DFT results

When a Si dangling bond (backed by three Si, a model of the Pb1 centre) near the interface of SiO2:N on Si(001) (distance from interface 2 into the Si: 0.6 Å) is calculated with hybrid DFT (HSE06) (remark: one site in one model; this method failed its lab check), the energy of the 0/-1 charge transition level above the valence-band maximum of silicon is 0.88 eV.